Simulation summary

## Ru (P63/mmc), W on Ru's site at the coherent twin boundary on (10-11)
RPBE on r2SCAN geometries results
remark: not checked against measurements
segregation energy (on the tighter site in the fault plane, negative if bound): 0.110 eV
segregation energy (on the lowest site near the fault, negative if bound): -0.173 eV

## GaN (F-43m), Mg_Ga at the (111) intrinsic stacking fault, charge -1
r2SCAN meta-GGA results
remark: not checked against measurements
segregation energy (on the site nearest the fault plane, negative if bound, from the side of the polar fault on which the guest's energy is lower): 0.045 eV
segregation energy (on the lowest site near the fault, negative if bound, from the side of the polar fault on which the guest's energy is lower): -0.008 eV

## SiC (P63mc), interstitial lithium at a double Shockley-type stacking fault on (0001), (6,2) in Zhdanov notation,, 4H polytype, Zhdanov numbers counted towards the Si face, charge +1
r2SCAN (VASP) results
remark: not checked against measurements; uncertain by about 0.01 eV from the potential step across the fault
segregation energy (on the lowest site in or beside the fault, negative if bound, from the side of the polar fault on which the guest's energy is lower): 0.013 eV

## substitutional H at a top-layer Si site of Co/Si-terminated CoSi(100), H sits at the side of the vacancy, whose formation is included
RPBE on rescaled rev-vdW-DF2 geometries results
remark: the same calculation in rev-vdW-DF2 missed its lab check on pure metals; run without spin, though it may be magnetic
segregation energy (from the like site 4.4 Å deep, negative if this site is favored): -0.43 eV

## Si (Fd-3m), N substituting for Si at the (111) coherent twin boundary, charge +1
PBEsol on rescaled r2SCAN geometries (VASP) results
remark: not checked against measurements
segregation energy (on the site nearest the fault plane, negative if bound): -0.004 eV
segregation energy (on the lowest site near the fault, negative if bound): -0.002 eV

## Cu (Fm-3m), Cu vacancy at the unstable stacking fault for 1/6[11-2](111) slip
r2SCAN meta-GGA results
remark: not checked against measurements
segregation energy (on the site nearest the fault plane, negative if bound): -0.059 eV

## Al (Fm-3m), interstitial F atom at an intrinsic stacking fault (ISF) on (111)
r2SCAN (VASP) results
remark: not checked against measurements
segregation energy (on the lowest site in the fault, negative if bound): -0.013 eV

## Pt (Fm-3m), Sb_Pt at the (111) intrinsic stacking fault
r2SCAN meta-GGA results
remark: not checked against measurements
segregation energy (on the site nearest the fault plane, negative if bound): -0.192 eV

## δ-Ni2Si(100) slab in which one Ni atom 0.7 Å below the Ni-terminated surface is replaced by B, axes b < a < c
r2SCAN+rVV10 on rescaled rev-vdW-DF2 geometries results
remark: the same calculation in rev-vdW-DF2 missed its lab check on pure metals
segregation energy (from the like site 3.8 Å deep, negative if this site is favored): -0.12 eV

## Mo (Im-3m), Li on Mo's site at the top of the slip by 1/2[11-1] on (112)
PBEsol on r2SCAN geometries results
remark: not checked against measurements
segregation energy (on the site nearest the fault plane, negative if bound): -0.459 eV

## AlN (P63mc), zirconium replacing aluminum at the prismatic stacking fault on the (11-20) plane, with a shift of 1/2[1-101], charge +1
r2SCAN meta-GGA results
remark: not checked against measurements
segregation energy (on the site nearest the fault plane, negative if bound): -0.172 eV

## Ge (Fd-3m), Ga on Ge's site at the coherent twin boundary on (111), charge 0, with its carrier, as in a heavily doped crystal
HSE06 on r2SCAN geometries (VASP) results
remark: not checked against measurements; the cell has little or no gap
segregation energy (on the site nearest the fault plane, negative if bound): -0.008 eV
segregation energy (on the lowest site near the fault, negative if bound): -0.004 eV